DFT results

boron nitride (BN) in F$\bar{4}$3m, cubic, ($\mathrm{Si_{B}}$ + $\mathrm{V_{B}}$) complex, charge +1, spin 3/2, about Cs symmetry, nucleus: B with 4 N at 1.53 to 1.58 Å, 1.53 Å from the atom with the most spin by r²SCAN on HSE06 geometries -> quadrupole coupling eQVzz/h of ¹¹B 0.29 MHz, net spin on the atom (in its Voronoi cell) -0.006 electrons